Calculated properties

Within transition-state theory on optB88-vdW//r2SCAN+rVV10, MoCl5 adsorbed on a full inhibitor layer of benzaldehyde (bound by benzaldehyde → C7H5O* + ½ H2; 2.0 per nm²), less one molecule per cell, on bare (110) face of tungsten (1.48 nm² cell, gas at 10 Pa) (remark: not checked against measurements; with estimated vibrations) is found to have a log10 θ_eq of the intact molecule at 400 °C, neglecting reactions of 0.0.

Within transition-state theory on ωB97M-V//r2SCAN+rVV10, MoO2Cl2 adsorbed on a full inhibitor layer of (3-aminopropyl)triethoxysilane (bound by APTES + H* → SiC7H18NO2* + C2H6O; 1.4 per nm²), less one molecule per cell, on amorphous SiO2 surface with an OH density of 4.1 nm⁻² (1.45 nm² cell) (remark: not checked against measurements; one patch of a glass that a learned potential made; the slab has a lower form; with estimated vibrations) is found to have an E_a(molecular desorption, 400 °C) in the Arrhenius rate law of 1.23 eV, a 250 °C rate constant for desorption as the intact molecule, as log10(k/s⁻¹) of 6.1, a 400 °C rate constant for desorption as the intact molecule, as log10(k/s⁻¹) of 8.8 and a 550 °C rate constant for desorption as the intact molecule, as log10(k/s⁻¹) of 10.4.

The reaction Mo(NtBu)2(NMe2)2 → C12H29MoN4* + H* (by C-H scission; Mo(NtBu)2(NMe2)2 = bis(tert-butylimido)bis(dimethylamido)molybdenum) on bare (110) face of molybdenum (1.54 nm² cell) was studied in r2SCAN+rVV10 (remark: not checked against measurements), where its ΔE_r for forming the adsorbed products from the non-interacting reactants, with the surface annealed equals -6.25 eV.

Within transition-state theory on rev-vdW-DF2//r2SCAN+rVV10, the reaction O-H* + Hf(OtBu)4 → O-Hf(OtBu)3* + tBuOH (Hf(OtBu)4 = tetrakis(tert-butoxo)hafnium) on amorphous TiO2 with 4.1 OH per nm² (1.46 nm² cell, gas at 10 Pa) (remark: not checked against measurements; an upper limit; one patch of a glass that a learned potential made; the path is probably at a poor site) is found to have an Arrhenius activation energy for product desorption into the gas phase at 250 °C of 0.65 eV and a decadic logarithm of the rate constant for release of the gaseous product from the surface in s⁻¹ at 250 °C of 12.2.

Within DFT (PBEsol), a 4-atom Ta cluster on bare AlN(10-10) (lowest form found, unreacted with the surface) (remark: the same calculation in r2SCAN+rVV10 missed its lab check; rests on an intact structure that is metastable against reacting with the surface; the flat form isn't level) is found to have an energy to split into supported clusters of 2 and 2 atoms of 3.56 eV.

Within transition-state theory on HSE06-D3(BJ)//r2SCAN+rVV10, the reaction H* + H* → H2(g) (recombinative desorption; both atoms leave one Si atom) with both atoms from the first of two neighbouring top atoms that aren't dimerised (SiH-H and SiH-H) on H-terminated Si(001)-(2×1) under −1.5% biaxial strain (2.29 nm² cell) (remark: r2SCAN+rVV10 missed its lab check on barriers; a higher saddle may lie on the way) is found to have a decadic logarithm of the kinetic constant for passing over the barrier, k in s⁻¹, at 400 °C of -0.4, a decadic logarithm of the kinetic constant for passing over the barrier, k in s⁻¹, at 600 °C of 3.1, a decadic logarithm of the kinetic constant for passing over the barrier, k in s⁻¹, at 800 °C of 5.3 and a decadic logarithm of the kinetic constant for passing over the barrier, k in s⁻¹, at 1000 °C of 6.9.

Within rev-vdW-DF2, the reaction TaI2* → TaI* + I* on N-terminated ε-TaN(10-11) (remark: this method puts whole depositions too far uphill) is found to have a reaction energy relative to isolated adsorbed species, without coadsorbate interactions of -0.14 eV.

Within HSE06-D3(BJ)//r2SCAN+rVV10, the etch step (*N)HfF3 + HF(g) → *NH + HfF4(g) (HF breaking the last Hf-N back bond; once the site has reacted with 2 HF; Hf in place of the reacting Si atom; the site also has a dative bond to *NH2) on β-Si3N4(0001) with 6.0 × 10¹⁴ NH2/cm² and 6.0 × 10¹⁴ NH/cm² (1.50 nm² cell) (remark: not checked against measurements) is found to have a ΔE (separated reactants → separated products) of 0.67 eV.

an anatase TiO2 supercell of 16 formula units with 1 Ga and 1 Ta substituting for Ti (lowest arrangement found, stress-free, space group Pmm2, the ideal anatase cell's axes a ≤ b) was studied in r2SCAN+rVV10 (remark: this method missed its lab check), where its ω_soft (E ∥ a) equals 250 cm⁻¹, its ω_soft (E ∥ b) equals 248 cm⁻¹, its frequency of the soft mode polarized along c equals 327 cm⁻¹, its fraction of the a-axis ionic permittivity due to the soft mode equals 0.58, its fractional soft-mode contribution to ε_ion along b equals 0.72 and its fractional soft-mode contribution to ε_ion along c equals 0.35.

Within DD-RSH-CAM, a gold interstitial defect (Au_i) in HfO2 [Pca2_1] (remark: this charge state isn't settled) is found to have a nearest-neighbour Au–O distance, charge state -3 of 2.47 Å.

Within r2SCAN+rVV10 on rescaled rev-vdW-DF2 geometries, Hf_Al in Al(111) (site depth 2.4 Å) (remark: the same calculation in rev-vdW-DF2 missed its lab check on pure metals) is found to have an E_sub (Hf replacing Al, solid Hf and Al as references) of -0.93 eV and a segregation energy E_seg with respect to the same type of site at a depth of 4.7 Å (negative if this site is favoured) of 0.22 eV.

an isolated pair of neutral Na and Cu atoms (lowest electronic state found, the interaction energy over the bare nuclei's repulsion) was studied in scalar-relativistic r2SCAN (remark: not checked against measurements), where its screening function φ(1.6 Å) equals 0.000828, its screening function φ(1.8 Å) equals 7.98e-05, its screening function φ(2 Å) equals -0.000383 and its screening function φ(2.2 Å) equals -0.000671.

Within TASK, an H interstitial near the interface of fully strained Al0.25Ga0.75N on GaN(0001) (5.0 Å into the Al0.25Ga0.75N from interface 1, the Ga face, (0001), of GaN against Al0.25Ga0.75N, bonded to 1 Ga + 1 N at charge +1, bonded to 1 Al + 2 Ga at charge -1) (remark: one site in one model; shallow levels aren't counted) is found to have an equilibrium charge state with E_F = E_VBM of GaN of 1 e and a charge state with the lowest formation energy for E_F at the CBM of GaN of -1 e.

A Ga atom (neighbours O at 1.83, 1.88 and 1.96 Å; H at 1.52 Å; nearest metal In at 3.08 Å; 1.52 Å from the defect) at an O vacancy holding two H (charge 0; as two H on metals; the missing O was bonded to 2 In and 1 Ga; nearest metals Ga at 1.8 Å, In at 2.3 Å, Zn at 2.8 Å, In at 2.9 Å and Zn at 3.5 Å) in amorphous InGaZnO4 (cooled at 270 K/ps) was studied in LAK on r2SCAN geometries (remark: such values missed their lab check; a learned potential made the glass; includes a lasting rearrangement of the glass), where its ⁷¹Ga QCC (C_Q) equals -40.2 MHz and its asymmetry η_Q of the quadrupole coupling tensor equals 0.66.

Within PBE0-D3(BJ)/SMD//B3LYP-D4 with 12 explicit outer waters, the aqueous equilibrium [In(C2O4)2(H2O)2]⁻ + C2O4²⁻ ⇌ [In(C2O4)3]³⁻ + 2 H2O (ligand, in any protonation state: oxalate) (remark: the same calculation in ωB97M-V/SMD missed its lab check; the method's mean absolute error on like measurements is 2.2 log units) is found to have a lg K for complex formation at 25 °C of 1.9.

Within RPBE//rev-vdW-DF2, the reaction Si(CH3)3(OC(CF3)(CHC(CF3)(O)))* → hfac* + Si(CH3)3* on Ir(111) (hfac: hexafluoroacetylacetonate) is found to have a transition-state energy relative to the gas-phase reactant of 2.07 eV.

Within transition-state theory with Eckart tunneling on ωB97M-V//ωB97X-D3(BJ), the gas-phase reaction SiCl3(CH2CH2CH3) + Si(O)(OSiH3)3 → SiCl3(CH2CHCH3) + Si(OH)(OSiH3)3 (second reactant: a molecular model of a non-bridging oxygen, which is an Si-O radical; surface modeled: silica) (remark: not checked against measurements; a lower saddle may exist; overstated, as the saddle lies below the reactants) is found to have a common logarithm of the limiting high-pressure reaction probability per collision at 100 °C of -5.3, a common logarithm of the limiting high-pressure reaction probability per collision at 200 °C of -5.9, a common logarithm of the limiting high-pressure reaction probability per collision at 300 °C of -6.2 and a common logarithm of the limiting high-pressure reaction probability per collision at 400 °C of -6.5.

Within B2GP-PLYP-D3(BJ)//ωB97X-D3(BJ), the gas-phase dissociative ionization e⁻ + MgF(NH2) → MgF⁺ + NH2 + 2 e⁻ (remark: not checked against measurements) is found to have a reaction threshold energy from thermochemistry at 0 K of 11.38 eV.

The reaction Ru(tmm)(CO)3 → Ru(tmm)(CO)2* + CO* (Ru(tmm)(CO)3 = tricarbonyl(trimethylenemethane)ruthenium) at a full inhibitor layer of trimethylamine (bound by NMe3 → C3H8N* + ½ H2; 3.2 per nm²), less one molecule per cell, on bare Ru(0001) (1.57 nm² cell, gas at 10 Pa) was studied in transition-state theory on optB88-vdW//r2SCAN+rVV10 (remark: not checked against measurements; from a constrained structure, not a true saddle; the inhibitors move aside, over an unknown barrier; the top may be a constrained point on the way into the layer; with estimated vibrations), where its log10 of the site-normalized net reaction rate in s⁻¹ at 150 °C, with competing channels neglected equals -0.3, its log10 of the site-normalized net reaction rate in s⁻¹ at 250 °C, with competing channels neglected equals -0.4 and its log10 of the site-normalized net reaction rate in s⁻¹ at 350 °C, with competing channels neglected equals -0.4.

An unsupported (111) film with a thickness of 1.1 nm, made of Rh [Fm-3m] (5 atomic layers, with 8 H atoms/nm² adsorbed in an ordered layer on the top face) was studied in r2SCAN meta-GGA (remark: this method missed its lab check on elements' work functions; magnetic here, unlike the bulk, perhaps spuriously), where its average work function of the top and bottom surfaces equals 5.21 eV.

Within r2SCAN meta-GGA, an O atom (bonded to 1 In, 2 Ga and 1 Zn; 3.45 Å from the defect) at interstitial H (charge +1; as a hydroxyl; nearest metals Ga at 2.5 Å, Zn at 2.6 Å, Zn at 2.6 Å, Ga at 2.7 Å and In at 2.7 Å) in amorphous 1:1:2 indium-gallium-zinc oxide (remark: not checked against measurements; a learned potential made the glass; without the cell's charged background, about 0.2 eV higher per unit of positive charge; with the core hole its sign may differ) is found to have an O 1s XPS binding energy shift (initial-state approximation) referenced to the mean of all O sites in the defect-free film of 0.35 eV and a defect-induced initial-state shift in the O 1s binding energy of the same atom of 0.02 eV.

Within scalar-relativistic r2SCAN, an isolated system of one neutral germanium atom and one neutral hafnium atom (lowest electronic state found, the interaction energy over the bare nuclei's repulsion) (remark: not checked against measurements; lacks spin-orbit coupling, which matters here) is found to have a screening function φ(1.6 Å) of 0.000515, a screening function φ(1.8 Å) of 0.000142, a screening function φ(2 Å) of -6.01e-05 and a screening function φ(2.2 Å) of -0.000157.

Within PBE0-D3(BJ)//ωB97X-D3(BJ), the electron-induced dipolar dissociation of gaseous CuF(OH) into CuF⁺ and OH⁻ (remark: not checked against measurements) is found to have a reaction threshold energy from thermochemistry at 0 K of 11.62 eV.

o-ZrO2 (Pca2₁, polar) ((001) film at +1% biaxial strain, lowest unconstrained path found for polarization reversal in 32 formula units) was studied in DFT (PBEsol) (remark: not checked against measurements), where its ΔE_sw (switching barrier) equals 32.8 meV per formula unit.